DFT results

Mg3HfTi2Ir3Ga3 (space group #44) / TM (remark: doubtful) / conduction-band effective mass 2.27 m₀
rocksalt NaBr (space group #225), uniaxial [110] strain of +2%, laterally clamped / DFT-PBEsol / conduction-band effective mass 0.31 m₀
As4Se3SBr4 (space group #8) / r2SCAN+D3(BJ) / conduction-band effective mass 0.47 m₀
Mg2CdZn3O6 (space group #156) / DFT-r2SCAN / conduction-band effective mass 0.29 m₀
CaS2 (space group #140) / rSCAN / conduction-band effective mass 0.55 m₀
CsBeAs (space group P-6m2) / DFT-HSE06 / conduction-band effective mass 0.34 m₀
KRbCu2ZrTe4 (space group #3) / DFT-PBEsol / conduction-band effective mass 0.54 m₀
RbNa2CuS2 (space group #139) / DFT-r2SCAN / conduction-band effective mass 0.39 m₀
LiAgAl2Se4 (space group #82) / DFT-PBEsol / conduction-band effective mass 0.18 m₀
KScTe2 (space group #194) / DFT-HSE06 / conduction-band effective mass 0.59 m₀
Ag3VS3Se (space group #160) / DFT-PBEsol (remark: doubtful) / conduction-band effective mass 4.08 m₀
NaCd2InS4 (space group I-42m) / DFT (LDA) / conduction-band effective mass 0.17 m₀
K3NaSiCN4 (space group #8) / DFT-PBEsol / conduction-band effective mass 0.65 m₀
Ag2LiAsTe2Se2 (space group #5) / DFT-r2SCAN (remark: doubtful: the gap is so narrow that the bands may be inverted) / conduction-band effective mass 0.46 m₀
Ba2MgBi2 (space group #36) / AK13 / conduction-band effective mass 0.44 m₀
MgSnHg2S4 (space group #121) / HISS / conduction-band effective mass 0.40 m₀
LiAl2NbO6 (space group #146) / r2SCAN+D3(BJ)-ATM / conduction-band effective mass 2.50 m₀
Cd3Zn4Se7 (space group #160) / DFT-HSE06 / conduction-band effective mass 0.12 m₀
NaInPbO4 (space group I-4) / TASK / conduction-band effective mass 0.58 m₀
BaPb2SnTe4 (space group P4/mmm) / DFT-r2SCAN / conduction-band effective mass 0.16 m₀
Sc2H2O2SeS (space group Pm) / mBEEF / conduction-band effective mass 2.05 m₀
Na2CdSnSe4 (space group #82) / TASK / conduction-band effective mass 0.54 m₀
KLi6AsO6 (space group #166) / MN15-L / conduction-band effective mass 0.47 m₀
ZnThN2 (space group #59) / DFT-PBEsol / conduction-band effective mass 0.24 m₀
Al4P2AsSb (space group Pmm2) / DFT-PBEsol / conduction-band effective mass 0.27 m₀
K2LiScI3Br3 (space group #8) / r2SCAN+D3(BJ)-ATM (remark: doubtful) / conduction-band effective mass 2.31 m₀
Ba2ScBiO6 (space group #148) / DFT-r2SCAN (remark: doubtful) / conduction-band effective mass 0.53 m₀
Cs3RbLi2P2 (space group #6) / DFT-r2SCAN / conduction-band effective mass 0.25 m₀
Se4O9 (space group #148) / DFT (LDA) / conduction-band effective mass 1.71 m₀
SrCa2N2 (space group P-3m1) / EV93 / conduction-band effective mass 0.29 m₀
In2BP3 (space group #119) / TASK (remark: doubtful) / conduction-band effective mass 0.30 m₀
Li2InBiTe4 (space group #10) / HISS+SOC / conduction-band effective mass 0.35 m₀